Computed values

formula & symmetry & theory & remark & highest zone-center phonon frequency [cm⁻¹] \\
\hline
YAgTe₂ & I4̄2d, No. 122 & PET-OMat-S (machine-learned potential) & without LO-TO splitting & 174 \\
PtCo₂SiO₄ & Fmm2, No. 42 & PET-OMat-S (machine-learned potential) & without LO-TO splitting & 885 \\
BaSiP2O8 & C2/m & MACE-MPA-0 (machine-learned potential) & without LO-TO splitting & 1135 \\
Ni₅Pd₃ & P4/mmm, No. 123 & EAM (force field) & without LO-TO splitting & 272 \\
AlFe₈ & I4/mmm, No. 139 & PET-OMat-S (machine-learned potential) & without LO-TO splitting & 330 \\
MnFe2In3 & P4/mmm & GGA-PBEsol & not the ground state; without LO-TO splitting & 224 \\
PtNiCo₂W₂Ti₂ & Cmmm, No. 65 & SevenNet-0 (machine-learned potential) & without LO-TO splitting & 268 \\
SnAlAgSc & Pmmm, No. 47 & DFT-LDA & without LO-TO splitting & 277 \\